DFT results

* gaseous CF2BrI, name: bromodifluoroiodomethane: ωB97X-D3(BJ) zero-point energy 0.318 eV, lowest harmonic wavenumber 141 cm-1, highest harmonic wavenumber 1162 cm-1
* 5-atom Mo nanocluster on the CH₃-capped Si(111) surface, one CH₃ per top Si atom, lowest form found, unreacted with the surface: r2SCAN+rVV10 (remark: this method missed its lab check; rests on an intact structure that is metastable against reacting with the surface) energy per atom relative to the bulk metal 3.53 eV, binding energy per atom against free atoms (positive if bound) 2.46 eV, energy to split into adsorbed clusters of 3 and 2 atoms 4.44 eV
* interstitially incorporated Y in amorphous Si₄O₅N₂, charge +3, Fermi level at mid-gap, mean over cells' lowest sites: DFT (r2SCAN) (remark: not checked against measurements; a learned potential made the glass) solution energy (against bulk Y) 0.86 eV, solution energy (against a free Y atom) -3.25 eV
* clean (100)-oriented TiN surface, reaction WCl5 → WCl4* + Cl*, 1.16 nm² cell, gas at 10 Pa: transition-state theory on optB88-vdW//r2SCAN+rVV10 (remark: r2SCAN+rVV10 missed its lab check on sticking probabilities; the product can fall back, so it assumes a further step that takes 1 s) log10 of the net rate per site in s⁻¹, ignoring competing reactions (150 °C) 1.6, log10 of the net rate per site in s⁻¹, ignoring competing reactions (250 °C) 1.4, log10 of the net rate per site in s⁻¹, ignoring competing reactions (350 °C) 1.2, log10 of the net rate per site in s⁻¹, ignoring competing reactions (450 °C) 1.1
* PF₃ surface species on a Mo₃Si(110) slab with silicon termination: RPBE//rev-vdW-DF2 (remark: the same calculation in rev-vdW-DF2 missed its lab check) adsorption energy (negative if bound) -0.87 eV, formation energy (against HF(g), PH3(g) and H2(g)) -1.88 eV
* alpha-quartz silica (#154), Sn–vacancy complex (Sn(Si)–V(O)), net spin 0 μB at charge 0 and 1 μB at charge -1: DFT (r2SCAN) (remark: from an extrapolated curve; such barriers missed their lab check, and real ones can be far lower) classical capture barrier from the configuration-coordinate curves (electron capture at charge 0) 0.05 eV, Marcus capture barrier (electron capture at charge 0) 0.03 eV, Marcus capture barrier (hole capture at charge -1) 2.22 eV
* one Ca atom on free-standing graphene with a Stone-Wales defect, at the transition state for passing through: r2SCAN+rVV10 distance from the sheet's mid-plane 0.26 Å, Bader charge of Ca 1.39 e, Hirshfeld moment of Ca 0.06 μB, net spin moment 0 μB, shortest Ca-C distance 2.13 Å, deformation energy of the sheet 9.25 eV
* polar orthorhombic (Pca21) Hf0.5Zr0.5O2 with Ce on 18.8% of the cation sites, stress-free, one quasi-random Hf13Zr13Ce6O64 cell, uniform polarization reversal through the tetragonal structure: r2SCAN+rVV10 (remark: not checked against measurements) switching barrier 24.1 meV per formula unit, energy of the reversed state relative to the start, with the dopants left in place 2.2 meV per formula unit, spontaneous polarization (half the charge switched along c) 44.6 μC/cm²
* AlN(0001) with 75% NH₂ and 25% NH₃ on the top-layer Al sites, Si atom (in Cl3Si; bonded to 3 Cl, and to N of the surface) of reacted SiCl4 (split into Cl3H2NSi (with NH2 from the slab, with no bond to the surface) and Cl (on Al)), coverage 1.00 per nm²: HSE06 ΔSCF on r2SCAN+rVV10 geometries (remark: not checked against measurements; the slab has an unscreened polarization field; other products may be lower) core-level Si 2p3/2 binding-energy shift (relative to Si bonded to 4 Cl in gaseous SiCl4) -2.52 eV
* a-InGaZnO (In:Ga:Zn = 1:3:6), Ga atom (bonded to 4 O; 3.67 Å from the defect) at interstitial H (charge +1; as a hydroxyl; nearest metals Ga at 2.4 Å, In at 2.6 Å, In at 2.6 Å, Zn at 2.7 Å and Zn at 2.9 Å): LAK on r2SCAN geometries (remark: such values missed their lab check; a learned potential made the glass) quadrupole coupling C_Q of ⁷¹Ga 24.3 MHz
* wurtzite GaN (P63mc), vacancy of Ga next to interstitial F, charge +1, spin 3/2, about C3v symmetry, nucleus: Ga with 4 N at 1.94 to 1.96 Å, 4.71 Å from the atom with the most spin, mean of 6 alike: PBEsol on HSE06 geometries (remark: a state with opposed spins is lower; the ground state is unsure) quadrupole coupling eQVzz/h of ⁶⁹Ga 1.98 MHz, net spin on the atom (in its Voronoi cell) 0.004 electrons
* h-boron nitride (#194), interstitial Ni (Niᵢ): r2SCAN+rVV10 with HSE06 band edges (remark: a lower state may be missing; less sure for a partly filled d or f shell; a charge may not be stable; the host's gap may be too narrow) transition level above valence band (0/-2) 5.22 eV, transition level below conduction band (0/-2) 0.29 eV